| formula | space group | case | functional | remark | lowest q = 0 optical phonon frequency ν_opt (minus sign if imaginary) [cm^-1] |
|---|---|---|---|---|---|
| TiNb3C2N2 | R3m, #160 | - | PET-OMat-S (machine-learned potential) | - | 97.09 |
| ordered TaAs1.5P0.5 | Cm, #8 | uniaxial [001] strain of -1% | PET-OMat-S (machine-learned potential) | - | 108.9 |
| ordered Ta0.5Nb1.5AsBi | Pmm2, #25 | - | SevenNet-l3i5 (machine-learned potential) | doubtful: it relaxed to a cell whose proportions differ from the given one's by over 8% | 29.50 |
| ordered Ge0.375Si0.625 | Cmm2, #35 | uniaxial [010] strain of -0.8% | MACE-MPA-0 (machine-learned potential) | - | 105.4 |
| NaMgAs | P4/nmm | -2.25% biaxial strain in the (001) plane, other dimensions held | DFT (PBEsol) | - | 99.89 |
| gamma-InSe | R3m | - | PBE+D3(BJ) | - | 38.56 |
| CdTe2 | Pa-3, #205 | - | DFT (PBEsol) | - | 23.97 |
| anti-CdI2-type dititanium monoxide | P-3m1, #164 | -4.5% (0001) biaxial strain | PET-OMAD-S (machine-learned potential) | - | 193.5 |
| silver tetraiodomercurate(II) | I-4, #82 | +1.2% (001) biaxial strain | DFT (PBEsol) | - | 27.97 |
| LaRu3Si2 | P6/mmm, #191 | 4 GPa | DFT (r2SCAN) | doubtful: it relaxed to a cell whose proportions differ from the given one's by over 8% | 62.96 |
| ZrNbCN | P4/mmm | -1.5% uniaxial strain along [001] | DFT (PBEsol) | - | 205.6 |
| SrZrPd4Si4 | P4mm | - | MACE-MPA-0 (machine-learned potential) | - | 44.75 |
| wurtzite aluminium antimonide | - | - | revPBE+D3(BJ) | - | 44.29 |
| BiSbSe3 | - | 2D sheet, ε_biax = -2% in plane | DFT (PBEsol) | - | 47.00 |
| rock-salt hafnium monocarbide | Fm-3m, #225 | uniaxial [001] strain of +2% | DFT (PBE) | - | 368.5 |
| Hf2Ta3WC6 | Cm, #8 | - | MACE-MPA-0 (machine-learned potential) | - | 59.52 |
| B2 FeRh | Pm-3m | -4.5% biaxial strain in the (001) plane, other dimensions held | DFT (PBEsol) | - | 237.8 |
| Sc2AlN3 | Immm, #71 | under biaxial strain of +3% in the (001) plane, other dimensions fixed | DFT (PBEsol) | - | -144.8 |
| ordered Hg0.5Cd0.5Se0.5Te0.5 | R3m, #160 | - | DFT-LDA | - | 24.31 |
| KBiO2 | R-3m, #166 | - | DFT-LDA | - | -33.24 |
| Ti2PdAg | Pmm2 | - | MACE-MPA-0 (machine-learned potential) | - | 57.78 |
| TaIrCoNi | Pmmm, #47 | - | SevenNet-l3i5 (machine-learned potential) | - | 84.63 |
| GeHf2O6 | C2, #5 | - | MACE-MPA-0 (machine-learned potential) | - | 82.40 |
| HfZr2Se6 | Immm, #71 | - | MACE-MPA-0 (machine-learned potential) | doubtful: it relaxed to a cell whose proportions differ from the given one's by over 8% | 55.53 |
| CuIn5S4Se4 | Cmm2, #35 | - | PET-OMat-S+D3(BJ) (machine-learned potential) | - | 38.35 |
| ordered In0.5Ga0.5Se | - | 2D sheet, ε_biax = +4% in plane | DFT-LDA | - | 45.13 |
| ordered PbS0.25Se0.5Te0.25 | Pmm2, #25 | - | MACE-MPA-0 (machine-learned potential) | - | -65.47 |
| germanium monoselenide | - | 2D sheet, ε_biax = -3% in plane | DFT (PBEsol) | - | 69.31 |
| ordered Si0.5Ge0.5 | P3m1, #156 | under biaxial strain of +2% in the (10-10) plane, other dimensions fixed | GFN1-xTB (tight binding) | - | 58.31 |
| layered lithium cobaltate | - | - | PET-OMAD-S (machine-learned potential) | - | 246.3 |
| Mg2CdZn3O6 | Cm, #8 | - | MACE-MPA-0 (machine-learned potential) | - | 59.89 |
| L12 PdCu3 | Pm-3m | +2% biaxial strain in the (001) plane | DFT (PBEsol) | - | 140.4 |